Simulation summary

DFT (r2SCAN) run on Sn3SbBi3 [P-1], Al replacing Sn (Al_Sn) (site 2 of 3), Al doping level: 8.33% finished: lattice constant a = 7.072 Å, lattice constant b = 6.967 Å, lattice constant c = 9.338 Å, mean distance from the doped site to its 6 nearest neighbours = 2.978 Å, change in volume per atom = -1.160 %
DFT (r2SCAN) run on CuInHfO4 [Pmc21] finished: lattice constant a = 3.231 Å, lattice constant b = 10.01 Å, lattice constant c = 5.475 Å
DFT (r2SCAN) run on niobium diboride (NbB2) [P-3m1], W replacing Nb (W_Nb), site fraction 1/18 finished: lattice constant a = 3.097 Å, lattice constant c = 3.323 Å, mean distance from the doped site to its 12 nearest neighbours = 2.432 Å, change in volume per atom = -0.344 %
DFT (r2SCAN) run on Mg9InGa2 [P4/mmm], Ge replacing Ga (Ge_Ga), Ge doping level: 12.5% (remark: doubtful: the k-mesh, or the interpolation on it, may be too coarse) finished: lattice constant a = 4.382 Å, lattice constant c = 12.99 Å
DFT-PBEsol run on A15 Mo3Ge [Pm-3n], Co replacing Ge (Co_Ge), Co doping level: 12.5% finished: lattice constant a = 4.898 Å, mean distance from the doped site to its 12 nearest neighbours = 2.706 Å, change in volume per atom = -0.611 %
DFT (r2SCAN) run on WRu12 [Im-3] finished: lattice constant a = 7.174 Å, density = 12.56 g/cm³, mean distance to the nearest neighbour = 2.591 Å, shortest distance between two atoms = 2.586 Å
DFT (r2SCAN) run on Ga7As4Sb3 [P1], Sn replacing Sb (Sn_Sb) (site 1 of 3), site fraction 1/6 finished: lattice constant a = 4.089 Å, lattice constant b = 5.930 Å, lattice constant c = 14.99 Å, mean distance from the doped site to its 4 nearest neighbours = 2.613 Å, change in volume per atom = -0.074 %
DFT (r2SCAN) run on LaYO2Te [I4mm], As replacing Te (As_Te), site fraction 1/5 finished: lattice constant a = 3.997 Å, lattice constant c = 12.92 Å, mean distance from the doped site to its 22 nearest neighbours = 3.771 Å, change in volume per atom = -0.782 %